Computed values

* intergranular diffusion of Sb along the Σ5 (210)[001] symmetrical tilt boundary in fcc Ir: DFT (PBEsol) (remark: the same calculation in r2SCAN missed its lab check) migration barrier of the pair of substitutional Sb and a vacancy on Ir sites (along [001]) 2.41 eV, migration barrier of the pair of substitutional Sb and a vacancy on Ir sites (along [1-20]) 2.90 eV, migration barrier of the Sb interstitial or interstitialcy (along [001]) 1.48 eV, migration barrier of the Sb interstitial or interstitialcy (along [1-20]) 2.21 eV